First-principles data

We ran rev-vdW-DF2 on lanthanum atom replacing molybdenum in a free-standing 2H-MoTe$_{2}$ monolayer (remark: such values missed their lab check) and found that its transition level ε(0/1+) measured from the VBM is -0.13 eV, its transition level ε(0/1+) measured down from the CBM is 1.24 eV, its ε(+1/0) vs. vacuum is -5.21 eV, its transition level ε(1−/0) measured from the VBM is 0.51 eV, its transition level ε(1−/0) measured down from the CBM is 0.59 eV and its ε(0/-1) vs. vacuum is -4.57 eV.

We ran DD-RSH-CAM on Ru on Dy's site in bixbyite Dy2O3 (on the 8a site with 6 O neighbours at a mean 2.28 Å) (remark: less sure for a partly filled d or f shell; the host's gap may be too wide) and found that its transition level ε(2−/1−) measured from the VBM is 6.12 eV and its transition level ε(2−/1−) measured down from the CBM is 0.60 eV.

When a technetium-for-gallium substitution in zinc-blende GaP (in its lowest form at each charge) is calculated with r2SCAN (remark: not checked against measurements), the transition level ε(1−/0) measured from the VBM is 1.51 eV, the ∂(ε(0/-1) − E$_{VBM}$)/∂P is 0 meV/GPa and the ∂(E$_{CBM}$ − ε(0/-1))/∂P is -19 meV/GPa.

We ran HSE06 on Ir substituting for Ti (Ir$_{Ti}$) in tetragonal strontium titanium oxide [I4/mcm, #140] (spin magnetic moments of 3 and 2 μB in charge states +2 and +1, respectively) (remark: depends on the cell's size; may include a distortion of the host itself) and found that its transition level ε(1+/2+) measured from the VBM is 1.28 eV and its transition level ε(1+/2+) measured down from the CBM is 2.07 eV.